* Cd3ZnO4 (P-43m): DFT (r2SCAN) (remark: without LO-TO splitting) ω_max(Γ) 507 cm-1
* tantalum oxyphosphate (TaO(PO4)) (Cc): DFT (r2SCAN) (remark: without LO-TO splitting) ω_max(Γ) 1171 cm-1
* Ba3HfRu2O9 (P63/mmc): DFT (r2SCAN) (remark: has imaginary modes; without LO-TO splitting) ω_max(Γ) 791 cm-1
* Ca5Pb9MnSi9O33 (P-6): r2SCAN+U (remark: without LO-TO splitting) ω_max(Γ) 1070 cm-1
* Y2MnCrO6 (P21/c): r2SCAN+U (remark: without LO-TO splitting) ω_max(Γ) 662 cm-1
* ZnCrTiS4 (Imma): DFT (r2SCAN) (remark: without LO-TO splitting) ω_max(Γ) 392 cm-1
* BaMgS2 (Cmcm): r2SCAN+rVV10 (remark: has imaginary modes; without LO-TO splitting) ω_max(Γ) 416 cm-1
* TlDyTe2 (R-3m): r2SCAN+rVV10 (remark: without LO-TO splitting) ω_max(Γ) 142 cm-1